Calculated properties

RhCl₃ on B-precovered Rh(111) (23.8 B/nm²), periodic surface cell of 1.01 square nanometres by rev-vdW-DF2 (remark: the surface itself rearranges; the layer rearranges into a lower form than its reference; an adsorbed state may be short-lived; it may split as it lands; the layer has a lower arrangement that the search missed) -> net charge of the adsorbed species by Bader analysis -1.69 e, adsorption-induced work function shift Δφ -0.04 eV, wavenumber of the stiffest harmonic adsorbate mode 356 cm⁻¹